DFT results

Crystal; Space group; Case; Functional; Remark; Result
wurtzite GaN; P63mc; Mn on Ga's site next to O on N's site, in its lowest form at each charge; DFT (r2SCAN); not checked against measurements; "algebraically smallest eigenvalue of P_ij, the elastic dipole tensor, in the 0 charge state (positive if the crystal expands) 4.0 eV; middle principal value of the elastic dipole tensor P_ij at q = 0 (positive = expands the crystal) 4.4 eV; maximum eigenvalue of the elastic dipole tensor P_ij for q = 0 (positive = expansive) 5.1 eV"
amorphous Zr41Si11N48 with one added Si atom; -; optimized from starting points in the largest free-volume pockets, avg. over sites; DFT (r2SCAN); "this method missed its lab check; a learned potential made the glass; the glass settled further at some sites; a lower path may be missing; single hops understate the barrier to diffusion"; "lowest barrier for a single hop 0.86 eV; solution energy at the easiest hop's saddle against bulk Si 1.32 eV"
O interstitial defect near the Al2O3–Al0.25Ga0.75N(0001) interface; -; 0.9 Å into the amorphous Al2O3 from interface 1, the Ga face, (0001), of Al0.25Ga0.75N against Al2O3, bonded to 3 Al at charge +1, bonded to 3 Al at charge -2, Fermi level at the VBM of Al0.25Ga0.75N, against O2 molecules; DFT (r2SCAN); "one site in one model; the defect moves or rebonds away from this site; its depth differs with its charge; not checked against measurements"; E^f (q = +1) 0.71 eV
Cu(CH3N(CH2)CH2CH(CH3)O) adsorbed on Al/Cu-terminated θ-CuAl2(101); -; -; RPBE//rev-vdW-DF2; "the same calculation in rev-vdW-DF2 missed its lab check; the surface itself rearranges"; formation energy with Cu(s), CH4(g), NH3(g), H2O(g) and H2(g) as reference species 5.34 eV
TaB2; P6/mmm; point defect O_i, most favorable position, O 2-fold coordinated by B, with respect to O in gaseous O2; r2SCAN+rVV10 on rescaled r2SCAN geometries; "not checked against measurements; the real crystal is probably full of vacancies, unlike this ideal one"; "solution energy E_sol excluding zero-point energy 1.42 eV; zero-point-corrected dissolution energy (zero-point term from r²SCAN) 1.50 eV"
monoclinic ZrO2; P21/c; F on O's site next to Ga on Zr's site, charge -2, on the O site with 3 Zr at 2.05 to 2.16 Å, atom: Ga with 5 O at 2.05 to 2.62 Å and 1 F at 2.34 Å, part of the defect; DFT (r2SCAN); -; ground-state partial charge on gallium from Bader analysis 0.98 e
F-terminated Si(100)-(2×1) (one F per dimer atom); -; "etch step Br2(g) → Br (on a further Si) + Br (on a further Si), with the surface's Si-Si parted (the first reaction of Br2 near the Si-Si back bond of (*Si)SiF3; once the site has reacted with 2 F2), 1.18 nm² surface cell"; HSE06-D3(BJ)//r2SCAN+rVV10; "r2SCAN+rVV10 missed its lab check on barriers; another bond may react more easily"; "activation barrier relative to the adsorbed reactants 0.56 eV; ΔE‡ measured from the separated reactants 0.29 eV; activation energy of the reverse reaction 3.05 eV; largest energy rise from any state to a later one on the reaction profile (overall barrier) 0.56 eV"
the aqueous oxidation of the Ge-Si bond of GeH(OH)2-SiH3 (a cluster model of SiGe) by HO2⁻; -; 3 further explicit waters, etchant at 1 mol/L, multistep oxidation; r2SCAN-D4/SMD//B3LYP-D4; "this method missed its lab check; ωB97M-V's barriers for Ge and SiGe are far above those from measured etch rates"; Δ‡G at 25 °C (greatest increase from the reactants or any preceding local minimum, counting those off the path) 15.2 kJ mol⁻¹